Simulation summary

Si-O scission by HF with H₃PO₄ (aqueous, SiO₂ modeled as the cluster Si(OH)F₂-OSiH₃), 3 further explicit waters, etchant at 1 mol/L, its parts already together, associative path
functional: ωB97M-V/C-PCM//B3LYP-D4
remark: this method missed its lab check
log10 of the Eyring rate per bond in s⁻¹ (25 °C, 1 mol/L of preassociated etchant): 2.8

surface-fluorinated monoclinic HfO₂(1̄11) (F coverage: 18.3 atoms/nm²), reaction Hf* + 4 F* + 2 H2(g) → Hf vacancy + HfH2F2(g) + 2 HF(g) at a top Hf atom (originally bonded to 6 F; already out on the surface, 6.3 Å from its lattice site), in a rebuilt form of the surface, 1.31 nm² cell
functional: r2SCAN+rVV10
remark: this method missed its lab check on which materials etch; the surface has many rebuilt forms, and lower ones may exist; the surface is metastable, as it has a lower form
overall reaction energy per atom removed: 7.10 eV

pristine Al(111), band of the antisymmetric C-H stretch of CH3 bonded to N (4 modes per cell) at the reacting site before the step SiMe3* → SiMe2* + Me* (earlier: SiMe3(NMe2) dissociates at its bond to NMe2), 1.1 nm² cell
functional: r2SCAN+rVV10
remark: such values missed their lab check in r2SCAN+rVV10
harmonic wavenumber (intensity-weighted mean): 3055 cm-1
anharmonic wavenumber (Morse estimate): 2920 cm-1
harmonic wavenumber with D in place of H: 2263 cm-1

Ge(110) with a full layer of F, one on each top Ge atom, etch step Cl2(g) → Cl (on its neighbour Ge) + Cl (on the site's own Ge), with the surface's Ge-Ge (the named bond) parted (the first reaction of Cl2 near the Ge-Ge chain bond of (*Ge)(*GeF)GeF2; once the site has reacted with 1 F2), 1.36 nm² cell
functional: RPBE//r2SCAN+rVV10
remark: r2SCAN+rVV10 missed its lab check on barriers; another bond may react more easily
activation barrier (from the adsorbed state): 0.53 eV
transition-state energy (relative to the separated reactants): 0.65 eV
reverse barrier: 1.60 eV
overall barrier (largest rise from any state to a later one): 0.65 eV

the gas-phase dissociative electron attachment e⁻ + AsMe2(NHtBu) → AsMe(NHtBu)⁻ + CH3
functional: PBE0-D3(BJ)//ωB97X-D3(BJ)
remark: not checked against measurements
thermochemical threshold energy at 0 K: 1.95 eV

amorphous InGaZnO₄ surface model (OH coverage = 6.9 nm⁻²), band of the bend of OH bonded to Ga and In (mixed with the bend of OH bonded to two Zn; the 3rd highest in wavenumber of 4 such; one mode per cell) at the reacting site before the step O-H* + WF6 → O-WF5* + HF, 1.2 nm² cell
functional: r2SCAN+rVV10
remark: such values missed their lab check in r2SCAN+rVV10; one small patch, and a learned potential made the glass
harmonic wavenumber: 800 cm-1
harmonic wavenumber with D in place of H: 589 cm-1

gas-phase dissociative ionization e⁻ + GaBr3(NHMe2) → GaBr3⁺ + HNMe2 + 2 e⁻
functional: CCSD(T)//ωB97X-D3(BJ)
remark: not checked against measurements
thermochemical threshold energy at 0 K: 12.09 eV

the aqueous cleavage of the Al-N bond of Al(OH)2(H2O)-NHAl(OH)2(H2O) (a cluster model of AlN) by acid hydrolysis with H3O⁺, 3 further explicit waters, etchant at 1 mol/L, hydrolysis
functional: ωB97M-V/C-PCM//B3LYP-D4
remark: this method missed its lab check; includes the metal's uptake of water; the metal may hold too few waters; forms with a further bridge, which can be much lower, were left out
Gibbs energy of the product complex relative to the separated reactants (25 °C): -107.0 kJ/mol